Computed values

NbMo2TiTe8 in Pmm2, no. 25 | r²SCAN+rVV10 | theoretical density: 7.094 g/cm3 | average nearest-neighbour interatomic distance: 2.742 Å | unit cell dimension a: 3.623 Å | cell parameter along the b axis: 13.84 Å | cell parameter along the c axis: 6.318 Å | mean interatomic distance between tellurium and its 3 nearest neighbouring atoms: 2.758 Å
ZnTi2N in P63/mmc, no. 194, mercury atom occupying a zinc lattice site, dopant: Hg, 12.5% | GGA-PBEsol | electronic density of states near the Fermi level (within about 0.4 eV): 0.537 states/eV per atom
Mn2SiGe3 in Amm2 | GGA-PBEsol (remark: not the ground state) | mean interatomic distance between germanium and its 10 nearest neighbouring atoms: 2.590 Å
low-pressure Mg3BN3, hafnium atom occupying a magnesium lattice site (3-fold site), 1 out of 18 | r²SCAN+rVV10 | calculated widest DOS gap near the Fermi level E_F: 0.871 eV | calculated E_LUMO − E_HOMO: 0.000 eV
Os2LaB2 in Fddd, no. 70, neutral missing boron atom, 30-atom supercell | r2SCAN meta-GGA | average displacement of first-nearest-neighbor atoms away from the defect site: -0.153 Å | maximum host-atom displacement: 0.253 Å
δ-Ni2Al3 | HSE12 | electronic density of states near the Fermi level (within about 0.4 eV): 0.194 states/eV per atom
InSeO3F in P21/m, P substituting for O (2-fold site), 1 in 12 | HSE06 hybrid DFT | calculated widest DOS gap near the Fermi level E_F: 1.962 eV | calculated E_LUMO − E_HOMO: 1.962 eV | net spin magnetic moment per cell: 1 Bohr magnetons | max. atomic spin moment m_s: 0.461 Bohr magnetons
AuCu2SiS4 in I-42m | HSE06 hybrid DFT | calculated bandgap energy: 0.00 eV
Mo3V(110) surface in Fm-3m, no. 225, t_film = 6.5 Å | r²SCAN+SOC | surface energy σ: 3.18 J m-2
Ga4CuRh3Sr2 in P-4m2, no. 115, neutral gallium antisite on the rhodium site (5-fold site), 30-atom supercell | GGA-PBEsol | electronic density of states near the Fermi level (within about 0.4 eV): 0.524 states/eV per atom
Al3InP2As2 in P3m1, no. 156, tellurium atom occupying a phosphorus lattice site (next to 1 Al and 3 In), 1 out of 18 | HSE06 hybrid DFT | calculated E_LUMO − E_HOMO: 0.000 eV
GaAu5CaGe in Imm2, no. 44 | HSE06 hybrid DFT | electronic density of states near the Fermi level (within about 0.4 eV): 0.302 states/eV per atom
CoAuS2(10-10) surface in R-3m, no. 166, t_film = 9.6 Å | GGA-PBEsol | E_vac − E_F: 5.27 eV
SbTeSe in C2/m | HSE06 hybrid DFT | electron effective mass: 0.23 m_0
PtZr2Ge2 in C2/m, no. 12 | r2SCAN meta-GGA | V/N: 18.1 Å³ per atom
K3N in P63/mcm, no. 193, phosphorus atom occupying a nitrogen lattice site, 1 out of 6 | GGA-PBEsol | electronic density of states near the Fermi level (within about 0.4 eV): 0.791 states/eV per atom
AlRu4Nb3(110) surface in P4/mmm, no. 123, t_film = 8.7 Å | r²SCAN+SOC (remark: doubtful) | electronic density of states near the Fermi level (within about 0.2 eV): 0.513 states/eV per atom
BaCa4Te5 in C2/m, (110) surface, 8.6 Å film | HSE06 hybrid DFT | surface energy σ: 0.66 J m-2
Ag2CuAlSe4 in I-4 | PBEsol+DMFT | largest paramagnetic-state d-shell local moment at long times: 0.023 Bohr magnetons | largest instantaneous d-electron local moment: 0.403 Bohr magnetons
Ti3Ba2Se8(110) surface in C2/m, no. 12, t_film = 19.8 Å | TASK | calculated direct band gap: 1.209 eV
InPd3Ti2 in P-3m1, no. 164 | r2SCAN meta-GGA | electronic density of states near the Fermi level (within about 0.4 eV): 0.856 states/eV per atom
NiHfGe(010) surface in Pnma, no. 62, t_film = 9.6 Å | vdW-DF3-opt2 | electronic density of states near the Fermi level (within about 0.2 eV): 0.716 states/eV per atom
YSc5AlN7 in Cm, P substituting for N (site 2 of 7), 1 in 14 | GW (G₀W₀@r²SCAN) | calculated widest DOS gap near the Fermi level E_F: 1.110 eV | calculated E_LUMO − E_HOMO: 1.110 eV
In3CuCo in P3m1, no. 156, tin atom occupying an indium lattice site (next to 3 Co and 3 Cu), 1 out of 18 | r²SCAN+rVV10 | electronic density of states near the Fermi level (within about 0.4 eV): 0.381 states/eV per atom
TiGaAl in I41/amd | r2SCAN meta-GGA | enthalpy of formation: -0.49 eV/atom
Sr3GeO in Imma, neutral Ge interstitial, 30-atom cell | r2SCAN meta-GGA | maximum host-atom displacement: 1.194 Å
Pt4Au in I4/m | HSE06 hybrid DFT (remark: doubtful: it includes the strain energy of another functional's geometry) | enthalpy of formation: 0.04 eV/atom
NbS in P3m1, no. 156 | optB88-vdW | electronic density of states near the Fermi level (within about 0.4 eV): 0.564 states/eV per atom
MnInF3(100) surface in Ama2, no. 40, t_film = 8.1 Å | TASK (remark: not the ground state) | max. atomic spin moment m_s: 4.656 Bohr magnetons
Zr5Se4 in I4/m, (110) surface, 7.3 Å film | r2SCAN meta-GGA | E_vac − E_F: 3.48 eV
Pt5Fe(110) surface in P4/mmm, no. 123, t_film = 7.7 Å | SCAN+rVV10 (remark: doubtful: it includes the strain energy of another functional's geometry) | surface energy σ: 2.45 J m-2
L12 Pd3Fe, silver atom occupying an iron lattice site, 1 out of 8 | HSE06 hybrid DFT | electronic density of states near the Fermi level (within about 0.4 eV): 0.401 states/eV per atom | spin polarization P close to the Fermi level: -32.91 % | max. atomic spin moment m_s: 3.842 Bohr magnetons